First-principles data

| formula | system | method | remark | result |
|---|---|---|---|---|
| Si(100)-(2×1):Cl with one Cl on each dimer atom | etch step (*Ge)2SiCl2 + HCl(g) → (*Ge)SiCl3 + *GeH (HCl breaking the Si-Ge back bond; once the site has reacted with 1 Cl2; Ge in place of three of the site's Si neighbours), 1.18 nm² cell | rev-vdW-DF2//r2SCAN+rVV10 | not checked against measurements; includes the strain of a crowded layer | E_ads of the reactant prior to reaction (more negative = stronger binding) -0.15 eV; energy of the product relative to the separated reactants -0.06 eV; best-site reaction energy, ΔEr, with the separated reactants as the zero of energy -0.70 eV |
| silanol-terminated SiO2(101) in the α-cristobalite structure, αOH = 4.9 OH/nm² (single silanols only) | reaction O-WCl4* + AlHMe2 → O-WHCl3* + AlMe2Cl (ligand swap with a co-reactant; following O-H* + WCl5 → O-WCl4* + HCl; the grafted W is bonded to one O and one OH of the surface), 1.63 nm² cell | rev-vdW-DF2//r2SCAN+rVV10 | not checked against measurements | adsorption energy before reaction, E(adsorbed) − E(separated) -1.54 eV; overall reaction energy, from separated reactants to separated products -0.63 eV; reaction energy ΔE, separated reactants → separated products, at the most favorable site found -0.63 eV; energy of the adsorbed products relative to the separated reactants, before desorption -1.62 eV; ΔE_des of the gaseous product 0.98 eV |
| otherwise H-terminated 4H-SiC(0001) with bilayer steps | reaction SiCl3CH3(g) → SiCl2CH3* + Cl* (dissociative adsorption; SiCl2CH3 goes to the C atom and Cl to the Si atom) at an atom of a step's edge and a top atom bonded to it (bare C and bare Si), 2.62 nm² cell | ωB97M-V//r2SCAN+rVV10 | not checked against measurements | adsorption energy before reaction, E(adsorbed) − E(separated) -0.85 eV; E(product) − E(separated reactants) -2.23 eV |
| Si0.5Ge0.5(100) 2×1 with a single F bonded to each dimer atom | etch step F2(g) → F (on a further Ge) + F (on a further Si), with the surface's Ge-Si parted (the first reaction of F2 near the Si-Ge back bond of (*Ge)SiF3; once the site has reacted with 2 F2), at a site where one Ge atom starts bonded to Si at 2.36, Ge at 2.43, Ge at 2.44, Ge at 2.45 Å, 1.22 nm² cell | rev-vdW-DF2//r2SCAN+rVV10 | not checked against measurements; one random arrangement of the alloy | E_ads of the reactant prior to reaction (more negative = stronger binding) -0.09 eV; energy of the product relative to the separated reactants -7.17 eV |